According to r2SCAN molecular dynamics, one impact of a neutral 25 eV H atom on WSe$_{2}$ monolayer (normal incidence, on a line 0.51 Å from Se at the top and 1.48 Å from W 1.7 Å below the top, slab at 0 K, depth measured down from the highest host atom, negative above it) (remark: the pseudopotentials make the closest collision's repulsion too low; one trajectory, not a mean) has a potential energy gain after 6.2 fs of 0.63 eV, a potential energy gain after 7.4 fs of 18.95 eV, a potential energy gain after 7.7 fs of 23.42 eV, a potential energy gain after 8.9 fs of 1.04 eV, a potential energy gain after 10.8 fs of 0.03 eV and a potential energy gain after 13.6 fs of 0.05 eV.
At the r2SCAN molecular dynamics level, one impact of a neutral 15 eV Ar atom on unterminated amorphous InGaZnO$_{4}$ (incidence angle 0° from the normal, aiming point displaced 0.1 Å from the centre of the widest gap between the outermost atoms, closest approach of the incident line 1.13 Å to O 1.8 Å down and 1.83 Å to Zn 2.4 Å down from the top, substrate temperature 0 K, depths taken below the uppermost host atom, with negative values above it) (remark: the total energy wasn't well conserved; one trajectory, not a mean; a learned potential made the glass) shows a potential energy gain after 58 fs of 6.08 eV, a potential energy gain after 87.4 fs of 8.29 eV, a potential energy gain after 165.4 fs of 8.13 eV, a potential energy gain after 228.4 fs of 7.34 eV, a potential energy gain after 270.4 fs of 7.38 eV and a potential energy gain after 312.4 fs of 6.48 eV.
At the r2SCAN molecular dynamics level, the recoil ejection of HfS from the surface of S-substituted monoclinic HfO$_{2}$(-111) (6.9 S/nm² on O sites, starting from the bare surface) (outward-normal kick to the whole HfS group incl. shared ligands, 4 Hf-S and 1 S-Hf bonds to the surface, Hf 1.21 Å below the highest atom, 1.31 nm² cell, 0 K, single trajectory at 16.34 eV recoil) shows a potential energy gain after 14.63 fs of 1.45 eV, a potential energy gain after 29.33 fs of 2.84 eV, a potential energy gain after 44.66 fs of 4.29 eV, a potential energy gain after 58.15 fs of 5.43 eV, a potential energy gain after 75.43 fs of 6.44 eV and a potential energy gain after 96.43 fs of 7.64 eV.
According to r2SCAN molecular dynamics, one impact of a neutral 25 eV Ar atom on H/Si(100)-(2×1) (two H per dimer, one on each atom) (normal incidence, impact parameter 0.35 Å to H (1.4 Å above the top) and 0.28 Å to Si (at the top), slab at 0 K, depths below the host's highest atom, negative above it) (remark: one trajectory, not a mean) has a potential energy gain after 518.5 fs of 12.61 eV.
At the r2SCAN molecular dynamics level, the recoil ejection of WH from the surface of initially bare W(110), then modified (added H: 7.1 per nm²) (kick along the outward normal to the group WH as a whole with ligands that it shared with its neighbours, which has 10 W-W, 2 W-H and 2 H-W bonds to the surface and whose W lies 1.07 Å below the highest atom, 0.85 nm² cell at 0 K, one trajectory after a recoil of 11.43 eV) shows a potential energy gain after 16.19 fs of 1.36 eV, a potential energy gain after 31.59 fs of 2.96 eV, a potential energy gain after 50.23 fs of 4.71 eV, a potential energy gain after 71.83 fs of 6.58 eV, a potential energy gain after 95.65 fs of 8.09 eV and a potential energy gain after 127.57 fs of 9.30 eV.
According to r2SCAN molecular dynamics, one impact of a neutral 50 eV Ar atom on NH$_{2}$/NH-terminated β-Si$_{3}$N$_{4}$(0001) (6.0 and 6.0 nm⁻², respectively) (normal incidence, aimed 0.1 Å from the highest Si atom, on a line passing 0.52 Å from H 0.9 Å above the top and 0.98 Å from N at the top, slab at 0 K, depth measured below the host's highest atom, negative above it) (remark: one trajectory, not a mean) has a potential energy gain after 29.3 fs of 18.22 eV, a potential energy gain after 31.8 fs of 23.57 eV, a potential energy gain after 60 fs of 29.24 eV, a potential energy gain after 93.5 fs of 25.19 eV, a potential energy gain after 124.1 fs of 22.10 eV and a potential energy gain after 155.5 fs of 20.93 eV.
At the r2SCAN molecular dynamics level, one impact of a neutral 50 eV Ar atom on reconstructed variant of F-bearing amorphous SiO$_{2}$ (normal incidence at 0 K, aimed 0.1 Å off the highest Si, the path missing an F 0.8 Å above the top by 0.89 Å and an Si 0.4 Å below the top by 0.10 Å, z measured downward from the host's highest atom, negative above it) (remark: one trajectory, not a mean; a learned potential made the glass) shows a potential energy gain after 280.9 fs of 19.49 eV.
At the r2SCAN molecular dynamics level, the recoil ejection of Ga from the surface of bare GaN(10-10) (kick 25° from the outward normal at a random open azimuth to the Ga atom, which has 3 Ga-N bonds to the surface and lies 0.26 Å below the highest atom, 0.99 nm² cell at 0 K, one trajectory after a recoil of 10.73 eV) shows a potential energy gain after 11.44 fs of 1.39 eV, a potential energy gain after 22.7 fs of 3.18 eV, a potential energy gain after 35.57 fs of 4.80 eV, a potential energy gain after 49.97 fs of 5.60 eV, a potential energy gain after 66.08 fs of 6.65 eV and a potential energy gain after 85.73 fs of 7.31 eV.
At the r2SCAN molecular dynamics level, the recoil ejection of H from the surface of hydroxylated anatase TiO2(001), with 4.7 terminal OH per nm² (5.955 eV primary knock-on atom H in the topmost position, 1 H–O bond to the slab, directed along the normal toward vacuum, 1.28 nm² cell, 0 K, one simulation) shows a potential energy gain after 1.71 fs of 2.14 eV, a potential energy gain after 4.1 fs of 4.28 eV, a potential energy gain after 8.46 fs of 5.13 eV and a potential energy gain after 15.19 fs of 5.33 eV.
According to r2SCAN molecular dynamics, the recoil ejection of Si(OH) from the surface of amorphous Si$_{2}$N$_{2}$O surface with 1.7 nm⁻² NH$_{2}$, 3.4 nm⁻² OH and 3.4 nm⁻² NH (outward-normal kick to Si(OH) (1× Si-O, 2× Si-N surface bonds, Si at −2.26 Å relative to the highest atom), 1.18 nm² cell area, 0 K, one trajectory, 21.47 eV recoil) (remark: a learned potential made the glass) has a potential energy gain after 67.68 fs of 14.67 eV, a potential energy gain after 87.48 fs of 14.10 eV, a potential energy gain after 105.2 fs of 14.66 eV and a potential energy gain after 126.77 fs of 13.51 eV.
According to r2SCAN molecular dynamics, the recoil ejection of O from the surface of bare wz-ZnO(10-10) (single trajectory, 9.661 eV given to the O on top of the slab (3 O-Zn bonds to the surface), directed 50° off the outward normal along a random unobstructed azimuth, 1.34 nm² lateral cell, 0 K) (remark: may be off, as the trajectory didn't conserve energy well) has a potential energy gain after 7.75 fs of 1.57 eV, a potential energy gain after 15.37 fs of 3.27 eV, a potential energy gain after 25.42 fs of 4.90 eV, a potential energy gain after 36.67 fs of 5.55 eV, a potential energy gain after 52.91 fs of 5.93 eV and a potential energy gain after 74.55 fs of 6.24 eV.